Calculated properties

Ca3RhIn3Sn2 (P-62m) | DFT-r2SCAN (remark: metallic, and in good metals electrons carry most of the heat) | B/G 1.80 | longitudinal sound velocity 4.09 km/s | S-wave velocity VS 2.31 km/s | mean sound velocity vm 2.57 km/s | ΘD 261 K | κ_min 0.57 W/(m·K)
Sr3Gd4O9 (R3) | DFT-r2SCAN | B/G 2.51 | longitudinal sound velocity 5.19 km/s | S-wave velocity VS 2.65 km/s | mean sound velocity vm 2.97 km/s | ΘD 346 K | κ_min 0.89 W/(m·K)